First-principles data

Crystal	Space group	System	Functional	Remark	Vacuum work function [eV]
Au3Ag2In	P2/m	(001) surface plane, 6.4 Å slab	r2SCAN	doubtful: the k-mesh, or the interpolation on it, may be too coarse	4.5
Mg2Hf2Pt3	R-3m	(10-11) surface, 11.7 Å film	MGGAC	-	3.3
V6Mo	C2/m	(100) surface plane, 8.9 Å slab	r2SCAN	-	3.9
Mg6InGa5	C2/m	(010) surface plane, 19.3 Å slab	LDA	-	3.7
SrMgAg	-	(100) film, about 8 Å thick (on the ordered crystal's own axes), with Cu for the outermost Ag	r2SCAN	-	3.3
V2WSi6	C222	(001) surface plane, 19.1 Å slab	HISS	-	4.3
V3S2	I4/mmm	sheet, 2 layers	r2SCAN+D3(BJ)	-	4.4
Sc2BiTe	R-3m	(11-20) surface, 6.2 Å film	HSE06	-	3.6
PdAu4In	C2/m	(100) surface, 8.7 Å film	r2SCAN	-	5.0
Au8CuIn2	Immm	(001) surface plane, 17.7 Å slab	r2SCAN	-	4.6
Hf2RuRh	Fm-3m	(110) surface plane, 4.6 Å slab	HSE06	-	4.0
SrCu	R-3m	(11-20) surface plane, 6.4 Å slab	optB88-vdW	-	3.0
CaYIr	F-43m	(110) surface plane, 21.4 Å slab	vdW-DF-cx	-	2.3
Sc4Rh2NiGa	R-3m	(10-10) surface, 5.2 Å film	PBEsol	-	3.4
Gd2CCl	R-3m	(11-20) surface, 7.3 Å film	PBEsol	-	2.8
half-Heusler HfRuSb	-	(110) surface plane, 13.2 Å slab	HISS	-	4.0